First-principles data

Within MACE-MPA-0 (machine-learned potential), GeNiSi in F-43m is found to have a bulk modulus of 127 GPa. MgSnO3 (magnesium metastannate) in R32 (+1.2% uniaxial strain along [11-20]) was studied in HSE06@PBE, where its theoretical band gap equals 3.9 eV. In experiments on MgSnO3 (phase not stated), the optical gap is 3.38 eV (film, direct allowed, spray-deposited from 1:1 Mg:Sn solution, annealed at 500 C, Tauc plot). Within rVV10, a nanosheet of TaPBr (remark: doubtful) is found to have a work function of 4.1 eV. Within DFT (PBE), hexagonal manganese monoantimonide is found to have a lattice constant a of 4.091 Å, a lattice constant c of 5.597 Å, a density of 7.234 g/cm³ and a mean distance to the nearest neighbour of 2.745 Å. When it is measured, a = 4.15, c = 5.78 Å (NiAs type, 298 K) and the density is 6.9 g/cm³ (hexagonal, 298 K). Fe3SeTe2 in P4mm (+3% uniaxial strain along [100], other dimensions held) was studied in PBE+D3(BJ), where its density of states within about 0.4 eV of the Fermi level equals 0.763 states/eV per atom, its spin polarisation near the Fermi level equals 7.68 %, its largest spin moment on one atom equals 2.053 μB, its energy relative to the unstrained cell equals 5.724 meV/atom and its uniaxial stress, positive in tension equals 3.108 GPa. AgAlMo2O8 in P2 (-4.5% biaxial strain in the (001) plane) was studied in DFT (PBEsol), where its theoretical smallest direct gap equals 0.815 eV. Within WC, a nanosheet of MoSSe is found to have a theoretical smallest direct gap of 1.569 eV. Within DFT (r2SCAN), CdSnGe2O7 in C2 is found to have a formation energy of -1.8 eV per atom.